compound	case	method	remark	result
gas-phase reaction Zr(OMe)3(OEt) → Zr(OH)(OMe)3 + C2H4	-	ωB97M-V//PBE0-D3(BJ)	not checked against measurements	ΔH^‡(298 K), single step 276.4 kJ mol⁻¹; one-step Gibbs energy of the transition state relative to the reactants at 298 K and 1 bar 273 kJ mol⁻¹; one-step Gibbs energy of the transition state relative to the reactants at 500 K and 1 bar 270 kJ mol⁻¹; one-step Gibbs energy of the transition state relative to the reactants at 700 K and 1 bar 267 kJ mol⁻¹
gas-phase oxygen atom transfer reaction RuO$_4$ + CO → RuO$_3$ + CO$_2$	-	PBE0-D3(BJ)//ωB97X-D3(BJ)	the same calculation in ωB97M-V missed its lab check on activation energies; spin-contaminated; a far lower saddle may exist	activation enthalpy at 298 K relative to the separated reactants on the singlet surface 87.2 kJ mol⁻¹
the gas-phase reaction PCl3 + NH3 → PCl2(NH2) + HCl	-	r²SCAN-D4//PBE0-D3(BJ)	not checked against measurements; the barrier from the reactants' complex may be much higher	enthalpy of activation at 298 K (one step, relative to separated reactants) 26.9 kJ mol⁻¹
gas-phase addition reaction of MoO$_2$I$_2$ with H$_2$ giving Mo(OH)$_2$I$_2$	-	CCSD(T)//ωB97X-D3(BJ)	not checked against measurements; its basis overbinds saddles with such heavy atoms, so the barrier is probably too low	activation enthalpy at 298 K relative to the separated reactants on the singlet surface 211.6 kJ mol⁻¹
gas-phase NH3 activation by IrCl3 through oxidative addition to yield IrH(NH2)Cl3	-	r²SCAN-D4//ωB97X-D3(BJ)	the same calculation in ωB97M-V missed its lab check on activation energies; strong spin-orbit coupling is left out	activation enthalpy ΔH‡ at 298 K for the triplet pathway from isolated reactants -37.9 kJ mol⁻¹
ligand redistribution SiF$_4$(g) + Al(CH$_3$)$_3$(g) → SiF$_3$CH$_3$(g) + Al(CH$_3$)$_2$F(g)	-	ωB97M-V//ωB97X-D3(BJ)	not checked against measurements	activation enthalpy at 298 K relative to the separated reactants on the singlet surface 22.1 kJ mol⁻¹
gas-phase reaction Ru(EtCp)(dmpd) + Si(OH)(NH2)3 → Ru(OSi(NH2)3)(EtCp) + Hdmpd	second reactant: a molecular model of a silanol on nitride; surface modeled: silicon nitride; Hdmpd: 2,4-dimethyl-1,3-pentadiene, dmpd: 2,4-dimethylpentadienyl	PW6B95-D3(BJ)//ωB97X-D3(BJ)	not checked against measurements; the saddle lies below the separated products; part of the path wasn't followed, so the barrier may be higher	activation enthalpy at 298 K relative to the separated reactants on the singlet surface 75.4 kJ mol⁻¹
gas-phase reaction CH2CHOH → C2H2 + H2O	-	r²SCAN-D4//PBE0-D3(BJ)	the same calculation in ωB97M-V missed its lab check on main-group barriers	ΔH‡_298 (single step) 323.5 kJ mol⁻¹
gas-phase reaction Mo(cyclo[CH2CHCHCHCHCHCH])(CO)2 + B(OH)(OSiH3)2 → MoH(cyclo[CH2CHCHCHCHCHCH])(OB(OSiH3)2)(CO)2	second reactant: a molecular model of boron's hydroxyl; surface modeled: silica	ωB97M-V//ωB97X-D3(BJ)	not checked against measurements	activation enthalpy at 298 K relative to the separated reactants on the singlet surface 2.8 kJ mol⁻¹
the gas-phase reaction Mo(O)HBr3 → MoOBr2 + HBr	-	ωB97M-V	not checked against measurements; unsure, as CCSD(T) disagrees; the program warned about an electronic state; the products need a change of spin	ΔH^‡(298 K), single step 60.2 kJ mol⁻¹; one-step Gibbs energy of the transition state relative to the reactants at 298 K and 1 bar 57 kJ mol⁻¹; one-step Gibbs energy of the transition state relative to the reactants at 500 K and 1 bar 54 kJ mol⁻¹; one-step Gibbs energy of the transition state relative to the reactants at 700 K and 1 bar 53 kJ mol⁻¹; one-step activation entropy at 298 K and 1 bar 12 J/(mol K)
gas-phase reaction Y(iBu)3 → YH(iBu)2 + Me2C=CH2	-	r²SCAN-D4//PBE0-D3(BJ)	not checked against measurements; the saddle lies below the separated products	ΔH^‡(298 K), single step 52.5 kJ mol⁻¹
reaction TiF$_4$(g) + SiHCl$_3$(g) → Ti(SiCl$_3$)F$_3$(g) + HF(g)	-	ωB97M-V//ωB97X-D3(BJ)	not checked against measurements	activation enthalpy at 298 K relative to the separated reactants on the singlet surface 221.6 kJ mol⁻¹
gas-phase ligand exchange SiH3N(CH3)2 + AlH3 → SiH4 + AlH2(N(CH3)2)	-	ωB97M-V//ωB97X-D3(BJ)	not checked against measurements	activation enthalpy at 298 K relative to the separated reactants on the singlet surface -45.0 kJ mol⁻¹
gas-phase reaction Rh(MeCp)(cod) + H2 → RhH(cod) + MeCpH	cod: 1,5-cyclooctadiene	ωB97M(2)//PBE0-D3(BJ)	not checked against measurements; the saddle lies below the separated products; oxidative addition wasn't searched	enthalpy of activation at 298 K (one step, relative to separated reactants) 173.2 kJ mol⁻¹
gas-phase reaction Ti(NMe2)3(OEt) → TiH(NMe2)3 + MeCHO	-	ωB97M-V//PBE0-D3(BJ)	not checked against measurements	ΔH^‡(298 K), single step 219.1 kJ mol⁻¹; one-step Gibbs energy of the transition state relative to the reactants at 298 K and 1 bar 223 kJ mol⁻¹; one-step Gibbs energy of the transition state relative to the reactants at 500 K and 1 bar 224 kJ mol⁻¹; one-step Gibbs energy of the transition state relative to the reactants at 700 K and 1 bar 225 kJ mol⁻¹
gas-phase reaction of Ni(CO)$_3$ with SiH$_2$Cl$_2$ giving the oxidative-addition product Ni(SiH$_2$Cl)Cl(CO)$_3$	-	PBE0-D3(BJ)//ωB97X-D3(BJ)	the same calculation in ωB97M-V missed its lab check on activation energies	activation enthalpy at 298 K relative to the separated reactants on the singlet surface 97.9 kJ mol⁻¹